DFT results

BAsO3 (No. 9) by r2SCAN meta-GGA => density 3.44 g/cm³, energy above competing phases 52 meV/atom, cohesive energy 5.37 eV/atom
CsHBr2Cl2 (C2/m) by vdW-DF-cx => density 3.42 g/cm³
KSn3SbTe5 (No. 160) by r2SCAN meta-GGA => density 5.63 g/cm³, energy above competing phases -3 meV/atom, cohesive energy 2.86 eV/atom
YRh2Ge2 (No. 139) by r2SCAN meta-GGA => density 8.40 g/cm³, energy above competing phases -41 meV/atom, cohesive energy 5.51 eV/atom, states at Fermi level 0.48 per eV per atom
BaAl2O4 (Cm) by DFT (PBEsol) => density 3.86 g/cm³; vs observed: BaAl2O4 (P63): density 3.99 g/cm³
Ti2NCl2 (No. 166) by rev-vdW-DF2 => density 3.96 g/cm³, energy above competing phases -40 meV/atom, states at Fermi level 0.32 per eV per atom
Os2Be (No. 140) by DFT (PBEsol) => density 18.41 g/cm³, states at Fermi level 0.74 per eV per atom
GdOsH6 (No. 13) by r2SCAN meta-GGA => density 8.63 g/cm³, energy above competing phases 185 meV/atom, cohesive energy 3.51 eV/atom
Li2CeBr2Cl4 (No. 12) by r²SCAN+rVV10 => density 3.42 g/cm³, energy above competing phases 46 meV/atom, cohesive energy 3.80 eV/atom
RbY2H6 (No. 139) by r2SCAN meta-GGA => density 3.45 g/cm³, energy above competing phases 102 meV/atom, cohesive energy 3.09 eV/atom, states at Fermi level 0.24 per eV per atom
La2NiGe (Amm2) by r2SCAN meta-GGA => density 6.69 g/cm³, cohesive energy 4.71 eV/atom, states at Fermi level 0.54 per eV per atom
TlTi2O4 (No. 71) by r²SCAN+rVV10 => density 6.04 g/cm³, cohesive energy 6.14 eV/atom, states at Fermi level 0.369 per eV per atom
Pb2HgI6 (P-1) by r²SCAN+rVV10 => density 6.11 g/cm³, energy above competing phases 16 meV/atom, cohesive energy 2.32 eV/atom
Ni2BeSi (No. 123) by r2SCAN meta-GGA => density 6.53 g/cm³, cohesive energy 4.88 eV/atom, states at Fermi level 0.408 per eV per atom
Sn2TeSe (No. 31) by r²SCAN+rVV10 => density 6.17 g/cm³, energy above competing phases 19 meV/atom, cohesive energy 3.37 eV/atom
HfZrH6 (No. 200) by r2SCAN meta-GGA => density 8.19 g/cm³, energy above competing phases 82 meV/atom, cohesive energy 3.61 eV/atom, states at Fermi level 0.20 per eV per atom
KNi3Pb5 (No. 191) by r2SCAN meta-GGA => density 8.95 g/cm³, energy above competing phases 72 meV/atom, cohesive energy 3.24 eV/atom, states at Fermi level 0.60 per eV per atom
CaSnN2 (No. 166) by r2SCAN meta-GGA => density 5.92 g/cm³, energy above competing phases -72 meV/atom
Ca2LaNbN4 (No. 8) by r2SCAN meta-GGA => density 4.83 g/cm³, energy above competing phases 161 meV/atom, cohesive energy 5.48 eV/atom, states at Fermi level 0.10 per eV per atom
In3PO4 (P1) by r2SCAN meta-GGA => density 5.24 g/cm³, energy above competing phases 108 meV/atom, cohesive energy 4.33 eV/atom
Sr2FeRuO4 (No. 139) by r2SCAN meta-GGA => density 5.87 g/cm³, energy above competing phases 200 meV/atom, cohesive energy 5.29 eV/atom
NaTaN2 (No. 13) by r2SCAN meta-GGA => density 8.06 g/cm³, cohesive energy 5.77 eV/atom
Ga2S3 (No. 12) by r²SCAN+rVV10 => density 4.07 g/cm³, energy above competing phases 92 meV/atom, cohesive energy 3.78 eV/atom; vs observed: Ga2S3 (Cc): cohesive energy 3.92 eV per atom (heats of formation); Ga2S3 (α, monoclinic, Cc): density 3.74 g/cm³
Mo3Sb4Te2S6 (No. 187) by DFT (PBEsol) => density 6.19 g/cm³, states at Fermi level 0.32 per eV per atom